Simulation summary

amorphous Si3N4 with 4.3 NH2 and 4.3 NH per nm², MoCl5 adsorbed on a full inhibitor layer of acetic acid (bound by AcOH + NH2* → C2H3O2* + NH3; 4.3 per nm²), less one molecule per cell,, 1.16 nm² cell; HSE06-D3(BJ)//r2SCAN+rVV10 (remark: not checked against measurements; one patch of a glass that a learned potential made; the slab has a lower form); molecular E_ads, negative for exothermic adsorption: -1.32 eV
gaseous La(OMe), name: methoxolanthanum; ωB97X-D3(BJ); ZPVE: 1.115 eV; minimum harmonic frequency ω_min: 130 1/cm; highest harmonic vibrational frequency: 3104 1/cm
single gas-phase pair of neutral Au and Bi atoms, lowest electronic state found, classical scattering by the repulsive part of the potential, Bi striking Au at rest, by laboratory energy; scalar-relativistic r2SCAN (remark: not checked against measurements); nuclear stopping cross-section S_n(E) at E = 206 eV: 642 eV Å²; nuclear stopping cross-section S_n(E) at E = 618 eV: 1300 eV Å²; nuclear stopping cross-section S_n(E) at E = 2061 eV: 2550 eV Å²; nuclear stopping cross-section S_n(E) at E = 6183 eV: 4400 eV Å²
isolated Cr atom on unsupported graphene with a carbon divacancy; rev-vdW-DF2 on r2SCAN+rVV10 geometries (remark: not checked against measurements; leaving the opening costs more); E_b for penetration through the sheet, from the landing site: 0.49 eV